DFT results

Calculations on Ti₃Ru₃IrRh₂Al₃ (Imm2, No. 44) with BEEF-vdW yield an energy of mixing from TiRuRhAl and TiRuIrAl in the F-43m structure of 0.529 meV/atom.